Simulation summary

At the PET-OMat-S (machine-learned potential) level, NbTiSi [I4/mmm] shows a shear modulus (Hill average) of 90.99 GPa, a Young's modulus (Hill average) of 229.1 GPa, an elastic constant C11 of 238.8 GPa, an elastic constant C12 of 122.8 GPa, an elastic constant C13 of 95.64 GPa and an elastic constant C33 of 325.6 GPa.

At the PET-OMAD-S (machine-learned potential) level, MgY3GaSi [I4/mmm] shows a shear modulus (Hill average) of 20.50 GPa, a Young's modulus (Hill average) of 54.88 GPa, a highest zone-centre vibration of the computed cell of 259.1 cm⁻¹, an energy of mixing from MgY3Ga2 and MgY3Si2 in the P4/mmm structure of -13.67 meV/atom, a Poisson's ratio (Hill average) of 0.339 and a longitudinal speed of sound in a polycrystal of 4.234 km/s.

At the N12 level, monoclinic ordered Cd0.5Hg0.5Se0.5Te0.5 [Pm] shows a shear modulus (Hill average) of 14.59 GPa, a Young's modulus (Hill average) of 39.21 GPa, a Poisson's ratio (Hill average) of 0.344, a longitudinal speed of sound in a polycrystal of 3.014 km/s, a transverse speed of sound in a polycrystal of 1.471 km/s and an elastic Debye temperature of 155.0 K.

At the DFT (PBEsol) level, orthorhombic Ni3Au3Ag2 [Fmm2] shows a shear modulus (Hill average) of 40.12 GPa, a Young's modulus (Hill average) of 111.6 GPa, a highest zone-centre vibration of the computed cell of 224.9 cm⁻¹, a Poisson's ratio (Hill average) of 0.391, a longitudinal speed of sound in a polycrystal of 3.989 km/s and a transverse speed of sound in a polycrystal of 1.691 km/s.